First-principles data

Crystal; Symmetry; System; Theory; Remark; Result; measured
C2HCl5; Pnma; at 2 GPa; DFT-LDA; -; hole effective mass (harmonic mean over directions) 2.817 m_0; -
Y2ZnMnO6; C2/m; spins ferromagnetic; r2SCAN meta-GGA; -; average volume per atom 11.1 Å^3/atom; -
Al5Rh6Ta; Cmmm; -; MACE-MPA-0 (machine-learned potential); -; average volume per atom 14.0 Å^3/atom; -
SbB2NAs2; Imm2; -; r2SCAN+D3(BJ); -; computed bandgap 0.00 eV; -
Cu5Ag2; R-3m; -; vdW-DF-C09; doubtful: it includes the strain energy of another functional's geometry; formation energy from the elements 0.11 eV per atom; -
TlI-type SnS; -; +3% biaxial strain in the (001) plane; SCAN+rVV10; -; computed bandgap 0.39 eV; unstrained SnS (Pnma): band gap 1.1 eV
SiGe; P-6m2; -0.75% biaxial strain in the (10-10) plane; GFN1-xTB (tight binding); -; "strain energy per atom 1.241 meV/atom; mean in-plane stress (negative in compression) -1.125 GPa"; -
K2N2Cl; C2/m; +2.25% uniaxial strain along [100], other dimensions held; DFT-LDA; -; "density of states within about 0.2 eV of the Fermi energy 0.498 states/eV per atom; strain energy per atom 1.724 meV/atom; uniaxial stress σ (positive in tension) 1.099 GPa"; -
C6H3Cl3; C2/c; -1.6% biaxial strain in the (001) plane; r2SCAN+rVV10; -; me* 3.20 m_0; -
TiNbAl6; Cmme; at 8 GPa; MACE-MPA-0 (machine-learned potential); -; average volume per atom 14.8 Å^3/atom; -
ReMoS4; Pmmn; -; rVV10; -; average volume per atom 18.4 Å^3/atom; -
Co8Ru; I4/mmm; -; r2SCAN meta-GGA; doubtful; "reflectivity at 589 nm 64.28 %; real refractive index (589 nm) 2.945; absorption index k at 589 nm 4.173; real refractive index (193 nm) 1.041; absorption index k at 193 nm 1.847"; -
Pt2TiS2Se4; P-3m1; -; GFN1-xTB (tight binding); doubtful: it relaxed to a cell whose proportions differ from the given one's by over 8%; lowest zone-centre optic mode frequency (negative when imaginary) -47.30 cm⁻¹; -
Ca2ZrTiO6; P4/mmm; -; AM05+U; -; average volume per atom 12.8 Å^3/atom; -
GaBPAs; R3m; -; optB88-vdW; -; "hole effective mass (harmonic mean over directions) 0.206 m_0; VRH shear modulus G 67.75 GPa; Hill-averaged Young's modulus 162.5 GPa; elastic stiffness c11 182.8 GPa; elastic stiffness c12 42.71 GPa"; -
GaTi3C; Pm-3m; -3% biaxial strain in the (001) plane; PET-OMat-S (machine-learned potential); -; "strain energy per atom 29.29 meV/atom; mean in-plane stress (negative in compression) -11.49 GPa"; -
ZrSc2O; P63/mmc; -; r2SCAN meta-GGA; -; "unit-cell parameter a 3.194 angstrom; c 15.83 angstrom; ρ 4.681 g/cm³; mean nearest-neighbor separation 2.491 angstrom"; -
AlCsS2; C2/c; -2.25% uniaxial strain along [010]; HSE06 hybrid DFT; -; "computed smallest direct gap 4.562 eV; strain energy per atom 0.958 meV/atom; uniaxial stress σ (positive in tension) -0.407 GPa"; -
ordered Ba0.5Sr0.5LaNO; R3m; R3m order with 30% unlike pairs; HSE06 hybrid DFT; -; relative energy vs. the R3m ordering with 40% heteroatomic pairs 51.80 meV/atom; -
SnCuO2; C2/m; -1.5% biaxial strain in the (010) plane; r2SCAN+D3(BJ); -; magnetic moment per atom 0.00 μB per atom; -
In4Al4Cr3; Cm; -; PET-OMat-S (machine-learned potential); "not the ground state; doubtful: it relaxed to a cell whose proportions differ from the given one's by over 8%"; average volume per atom 17.2 Å^3/atom; -
C2H7N3O2; P-1; -; r2SCAN+D3(BJ); -; maximum distance from N to its first-shell neighbors 1.451 angstrom; -
Al3Ga4P2As5; Imm2; at 3 GPa; HSE06 hybrid DFT; -; computed bandgap 2.03 eV; -
alpha-HgS; -; -; TASK; -; hole effective mass (harmonic mean over directions) 1.268 m_0; -